Computed values

We ran DD-PBE0 + transition-state theory with r2SCAN prefactors on oxygen vacancy (V_O) in low-density amorphous InGaZnO₄ (ρ = 5.53 g/cm³) (168-atom sample no. 7) (remark: a learned potential made the glass; not checked against measurements) and found that its common logarithm of the defect's diffusion coefficient in cm² s⁻¹, charge state +2, 100 °C is -24.2, its common logarithm of the defect's diffusion coefficient in cm² s⁻¹, charge state +2, 200 °C is -19.2, its common logarithm of the defect's diffusion coefficient in cm² s⁻¹, charge state +2, 300 °C is -15.9 and its common logarithm of the defect's diffusion coefficient in cm² s⁻¹, charge state +2, 400 °C is -13.7.

We ran DD-PBE0 + transition-state theory with r2SCAN prefactors on oxygen vacancy in amorphous mixed Ga–Zn oxide, metal ratio Ga:Zn = 1:1 (162-atom sample no. 5) (remark: a learned potential made the glass; not checked against measurements; the highest saddle's energy is only estimated; a lower path may be missing) and found that its common logarithm of the defect's diffusion coefficient in cm² s⁻¹, charge state +2, 100 °C is -22.6, its common logarithm of the defect's diffusion coefficient in cm² s⁻¹, charge state +2, 200 °C is -17.9, its common logarithm of the defect's diffusion coefficient in cm² s⁻¹, charge state +2, 300 °C is -15.1 and its common logarithm of the defect's diffusion coefficient in cm² s⁻¹, charge state +2, 400 °C is -13.2.

When oxygen vacancy (V_O) in amorphous indium gallium zinc oxide with In:Ga:Zn = 1:3:2 (168-atom sample no. 7) is calculated with r2SCAN + transition-state theory (remark: a learned potential made the glass; not checked against measurements), the common logarithm of the defect's diffusion coefficient in cm² s⁻¹, charge state +2, 100 °C is -18.1, the common logarithm of the defect's diffusion coefficient in cm² s⁻¹, charge state +2, 200 °C is -14.6, the common logarithm of the defect's diffusion coefficient in cm² s⁻¹, charge state +2, 300 °C is -12.3 and the common logarithm of the defect's diffusion coefficient in cm² s⁻¹, charge state +2, 400 °C is -10.7.

When interstitial hydrogen in amorphous indium gallium zinc oxide (In:Ga:Zn = 2:1:1) (171-atom sample no. 2) is calculated with HISS + transition-state theory with r2SCAN prefactors (remark: a learned potential made the glass; the activation energy is too high, to judge by measurements), the common logarithm of the defect's diffusion coefficient in cm² s⁻¹, charge state +1, 100 °C is -17.4, the common logarithm of the defect's diffusion coefficient in cm² s⁻¹, charge state +1, 200 °C is -14.1, the common logarithm of the defect's diffusion coefficient in cm² s⁻¹, charge state +1, 300 °C is -12.0 and the common logarithm of the defect's diffusion coefficient in cm² s⁻¹, charge state +1, 400 °C is -10.5.

We ran DD-PBE0 + transition-state theory with r2SCAN prefactors on interstitial H in amorphous Ga-Zn oxide (Ga:Zn = 2:1) (168-atom sample no. 6) (remark: a learned potential made the glass; the activation energy is too high, to judge by measurements) and found that its log10 defect diffusivity (cm²/s), 100 °C, E_F at conduction band minimum, trapping at q = -1 is -28.6, its log10 defect diffusivity (cm²/s), 200 °C, E_F at conduction band minimum, trapping at q = -1 is -22.7, its log10 defect diffusivity (cm²/s), 300 °C, E_F at conduction band minimum, trapping at q = -1 is -18.9 and its log10 defect diffusivity (cm²/s), 400 °C, E_F at conduction band minimum, trapping at q = -1 is -16.3.

When oxygen vacancy (V_O) in amorphous indium gallium zinc oxide with In:Ga:Zn = 1:1:4 (156-atom sample no. 5) is calculated with HISS + transition-state theory with r2SCAN prefactors (remark: a learned potential made the glass; not checked against measurements; the highest saddle's energy is only estimated; corrected for the glass's own relaxation), the common logarithm of the defect's diffusion coefficient in cm² s⁻¹, charge state +2, 100 °C is -21.3, the common logarithm of the defect's diffusion coefficient in cm² s⁻¹, charge state +2, 200 °C is -17.1, the common logarithm of the defect's diffusion coefficient in cm² s⁻¹, charge state +2, 300 °C is -14.4 and the common logarithm of the defect's diffusion coefficient in cm² s⁻¹, charge state +2, 400 °C is -12.5.

When an O vacancy in amorphous In-Ga-Zn oxide (In:Ga:Zn = 5:1:3) (168-atom sample no. 2) is calculated with HSE06 + transition-state theory with r2SCAN prefactors (remark: a learned potential made the glass; not checked against measurements; the highest saddle's energy is only estimated; corrected for the glass's own relaxation), the common logarithm of the defect's diffusion coefficient in cm² s⁻¹, charge state +2, 100 °C is -18.0, the common logarithm of the defect's diffusion coefficient in cm² s⁻¹, charge state +2, 200 °C is -14.7, the common logarithm of the defect's diffusion coefficient in cm² s⁻¹, charge state +2, 300 °C is -12.6 and the common logarithm of the defect's diffusion coefficient in cm² s⁻¹, charge state +2, 400 °C is -11.1.

We ran HSE06 + transition-state theory with r2SCAN prefactors on vacant O site in amorphous In₂O₃ (mean over samples) (remark: a learned potential made the glass; not checked against measurements) and found that its log10 defect diffusivity (cm²/s), 100 °C, E_F at conduction band minimum, trapping at q = 0 is -16.6, its log10 defect diffusivity (cm²/s), 200 °C, E_F at conduction band minimum, trapping at q = 0 is -13.4, its log10 defect diffusivity (cm²/s), 300 °C, E_F at conduction band minimum, trapping at q = 0 is -11.3 and its log10 defect diffusivity (cm²/s), 400 °C, E_F at conduction band minimum, trapping at q = 0 is -9.8.